Simulation summary

Crystal, Symmetry, Functional, Formation energy per atom [eV atom⁻¹]
NaBiNi2Te2 (sodium bismuth nickel telluride), "P63/mmc, hexagonal", DFT-r2SCAN, -0.36
LiSn2Te3 (lithium tin telluride), "P-3m1, trigonal", r2SCAN+rVV10, -0.47